Calculated properties

(100) TaSiAs surface (P4/nmm, No. 129), 7.0 Å film | rVV10 (remark: doubtful: it includes the strain energy of another functional's geometry) | surface energy 1.99 J/m2
Nb3Au2, (001) film, about 8 Å thick, with Zn for the outermost Au | GGA-PBEsol | mean distance to the nearest neighbour 2.781 Å | height between the outermost atoms 5.796 Å | distance from a replaced site to the nearest atom of the rest of the film 2.775 Å